DFT results

ωB97M-V//ωB97X-D3(BJ) run on gaseous Al(NH3), name: amminealuminium (remark: not checked against measurements) finished: anion vertical detachment energy (the anion is in loosely held pieces) = 0.47 eV
B2GP-PLYP-D3(BJ)//ωB97X-D3(BJ) run on gaseous SiH3(iPr-amd), name: (N,N'-diisopropylacetamidinato)silane (remark: not checked against measurements; the ion is at best metastable) finished: anion vertical detachment energy = 0.60 eV
ωB97M-V//ωB97X-D3(BJ) run on gaseous TeMe(SiH3), name: methyl(silyl)tellurium (remark: not checked against measurements; spin-contaminated) finished: anion vertical detachment energy (the anion is in loosely held pieces) = 2.36 eV
r²SCAN-D4//ωB97X-D3(BJ) run on gaseous W(OMe)2, name: dimethoxotungsten (remark: not checked against measurements; the ion is at best metastable) finished: anion vertical detachment energy = 0.86 eV
ωB97M-V//ωB97X-D3(BJ) run on gaseous SiPhF3, name: trifluoro(phenyl)silane (remark: not checked against measurements; the ion is at best metastable) finished: anion vertical detachment energy = 0.25 eV
ωB97M-V//ωB97X-D3(BJ) run on gaseous F2, name: fluorine (remark: not checked against measurements; spin-contaminated) finished: anion vertical detachment energy (the anion is much stretched) = 4.68 eV
CCSD(T)//ωB97X-D3(BJ) run on gaseous GaH3(NH3), name: amminetrihydridogallium (remark: not checked against measurements; the ion is at best metastable) finished: anion vertical detachment energy (the anion is in loosely held pieces) = 1.12 eV
ωB97M-V//ωB97X-D3(BJ) run on gaseous ReO, name: rhenium monoxide (remark: not checked against measurements) finished: anion vertical detachment energy = 1.98 eV